Simulation summary

Q: What does r2SCAN+rVV10 give for orthorhombic InGeAs [No. 44]?
A: The crystallographic density D_x is 5.52 g/cm3, the energy relative to the most stable decomposition products is 71 meV/atom, the E_coh per atom is 3.43 eV/atom and the DOS(E_F) is 0.00 per eV per atom.